First-principles data

AsOF [No. 4] by rVV10 → mean distance from the As site to its 3 nearest neighbours 1.836 Å